Formula & Space group & Case & Functional & Remark & Result & lab value \\
\hline
Hf$_2$Ge(312) surface & I4/mcm & - & DFT (r2SCAN) & - & surface energy σ 2.14 J m⁻² & - \\
LaMg2Ni9 & R-3m & - & DFT (r2SCAN) & - & current spin polarisation (positive for majority spin) 21 %; minimum plasma frequency over all directions 2.74 eV; ω$_p$ (maximum over directions) 3.20 eV; ρλ product 16.3 10⁻¹⁶ Ω m²; ρλ along the best axis 15.2 10⁻¹⁶ Ω m²; resistivity scaling figure of merit ρ$_0$ × λ (worst axis) 19.0 10⁻¹⁶ Ω m² & - \\
spinel ZnV$_2$O$_4$(211) surface & - & - & DFT (r2SCAN) & - & surface energy σ 1.60 J m⁻² & - \\
Pd$_{12}$PbBi$_3$ & Pmm2 & - & DFT (r2SCAN) & - & V/N 17.1 Å³/atom & - \\
UReB$_3$ & P6$_3$/mmc & - & DFT (r2SCAN) & the magnetic order is undecided & largest atomic magnetic moment 0.53 μB; J$_s$ 0.00 T; Fermi-level spin polarization magnitude 0.00 %; energy gain of the FM state over the most stable alternative spin configuration -1 meV per magnetic atom & - \\
Bi17ScIn6O36 & P1 & - & r²SCANh & - & formation energy from the elements -1.43 eV per atom & - \\
Si$_3$TeS$_2$ & P3m1 & - & vdW-DF3-opt2 & - & magnetic moment 0.00 Bohr magnetons per atom & - \\
BiSc$_3$Te$_2$(01-12) surface & R-3m & - & DFT (r2SCAN) & on (01−12), with the saddle 0.07 eV below the gas & E$_a$(H$_2$(g) dissociative adsorption, r2SCAN) 0 eV & - \\
MgSiO3 & Pbca & - & DFT (r2SCAN) & - & modulus of rigidity 79 GPa; Young's modulus of elasticity 191 GPa & shear modulus 79.3 GPa (orthopyroxene, 298 K); MgSiO3 (phase not stated): Young's modulus 90 GPa (ceramic) \\
NiGaCrO$_4$ & P4$_1$22 & - & r²SCAN+U & - & largest atomic magnetic moment 2.43 μB; J$_s$ 0.00 T; energy gain of the FM state over the most stable alternative spin configuration -8 meV per magnetic atom & - \\
SrZrO3 & Pnma & (001) surface & DFT (r2SCAN) & with the H2O split & E$_{ad}$ of H$_2$O on a metal(loid) cation -1.96 eV; ΔΔE_ads(CO − H$_2$O) at a metal/metalloid ion site 1.54 eV & - \\
Sc$_{11}$Ge$_{10}$(001) surface & I4/mmm & - & DFT (r2SCAN) & - & surface energy σ 1.25 J m⁻² & - \\
Sr$_2$CuSn$_3$ & Fmmm & - & DFT (r2SCAN) & - & magnetic moment 0.00 Bohr magnetons per atom & - \\
LiY$_3$Zn$_2$(10-12) surface & P-3m1 & - & DFT (r2SCAN) & - & WF 3.10 eV & - \\
ScHfNb$_2$C$_4$ & R3m & - & DFT (r2SCAN) & - & magnetic moment 0.00 Bohr magnetons per atom & - \\
Er$_2$AlTe & Cmcm & - & DFT (r2SCAN) & - & formation energy from the elements -1.02 eV per atom & - \\
double perovskite Sr$_2$AlSbO$_6$(210) surface & - & - & DFT (r2SCAN) & - & surface energy σ 1.47 J m⁻² & - \\
CdAlSbTe & R3m & - & r²SCAN+rVV10 & - & E$_{form}$ of the lowest-energy stoichiometric antisite pair 0.34 eV & - \\
Na3Sr9Rh2 & P-3m1 & - & DFT (r2SCAN) & - & modulus of rigidity 8 GPa; Young's modulus of elasticity 20 GPa & - \\
ordered Sb$_2$Te$_{1.5}$Se$_{1.5}$ & Cm & - & r²SCAN+D4 & - & bulk modulus 29 GPa & - \\
Ga$_2$GeSe(110) surface & I-42d & - & DFT (r2SCAN) & on (110), nearest to Ga and Ge & E$_a$(H$_2$(g) dissociative adsorption, r2SCAN) 0.554 eV; r2SCAN saddle-point energy for H$_2$ dissociation 0.55 eV & - \\
NbRh7 & Fm-3m & - & DFT (r2SCAN) & - & E$_{form}$ of the lowest-energy stoichiometric antisite pair -0.02 eV & - \\
In$_2$TeSe$_2$ & I4$_1$md & - & r²SCANh & - & formation energy from the elements -0.66 eV per atom & - \\
Ti$_3$GeO$_8$ & C222 & - & DFT (r2SCAN) & - & bulk modulus 200 GPa & - \\
YAgSn(21-31) surface & P-62m & - & DFT (r2SCAN) & - & surface energy σ 1.16 J m⁻² & - \\
BaTl$_8$(22-1) surface & I4/mmm & - & r²SCAN+rVV10 & - & WF 3.41 eV & - \\
ThRh$_2$Si$_2$ & I4/mmm & - & DFT (r2SCAN) & - & modulus of rigidity 97 GPa; Young's modulus of elasticity 246 GPa & - \\
Sc11Ga20WO48 & P1 & - & DFT (r2SCAN) & - & V/N 10.7 Å³/atom & - \\
NbRe(131) surface & Cmmm & - & DFT (PBEsol) & - & WF 4.11 eV & - \\
ThIr3 & Pm-3m & - & DFT (r2SCAN) & - & modulus of rigidity 117 GPa; Young's modulus of elasticity 299 GPa & - \\
Ca3Pt2 & R-3 & (10-10) surface & DFT (r2SCAN) & - & WF 2.98 eV & - \\
fcc Sc & - & - & DFT (r2SCAN) & - & largest atomic magnetic moment 0.64 μB; J$_s$ 0.42 T; Fermi-level spin polarization magnitude 42 %; energy gain of the FM state over the most stable alternative spin configuration 7.7 meV per magnetic atom & - \\